Simulation summary

Crystal  Symmetry  System  Method  Remark  Ionization potential [eV]  experiment
Ga5InSe4S2  Cm  2D sheet, 2-layer  r2SCAN+D3(BJ)  doubtful  5.8  -
(11-20) AlInPSb surface  R3m  slab thickness = 10.5 Å  PBEsol  -  4.7  -
cubic diamond (carbon)  -  (1 1 1) facet, d_slab = 6.2 Å, hydrogen termination  r2SCAN  -  3.9  -
HfNCl  Pmmn  sheet, 2 layers  PBE  -  6.2  -
(0 1 0) ordered Ge0.75Sn0.25 surface  P2_1/m  d_slab = 6.2 Å, hydrogen termination  r2SCAN  -  5.1  -
ordered Si0.5Ge0.5C  -  2D sheet  HSE06  -  5.4  -
GaGeTe  R-3m  sheet, 1 layer  r2SCAN+D3(BJ)  -  5.2  -
(11-20) ordered ZnS0.5Te0.5 surface  R3m  slab thickness = 8.2 Å  PBE+D3  -  5.4  -
Ga6TeSe2S3  -  2D sheet  HSE06@PBE  doubtful  6.6  -
(1 1 0) cubic lithium iodide surface  -  slab thickness = 8.5 Å  PBEsol+D3(BJ)  -  5.7  LiI (Fm-3m): ionisation energy 7.3 eV (photoemission threshold)
InGaN2  P3m1  (11-20) surface, 8.4 Å film  r2SCAN+D4  -  5.6  -
(11-20) ordered InP0.5Sb0.5 surface  P3m1  slab thickness = 8.9 Å  r2SCAN+rVV10  -  5.2  -
(0001) aluminum oxide surface  P3_121  slab thickness = 8.3 Å  LDA  -  7.3  -
(11-20) SnPb2S2Se surface  P3m1  slab thickness = 8.5 Å  WC  -  4.4  -
(0 1 0) m-zirconium dioxide surface  -  slab thickness = 10.5 Å  PBE  -  3.6  -
(0 1 0) In5P2AsSb2 surface  Cm  slab thickness = 4.4 Å  PBEsol  -  5.1  -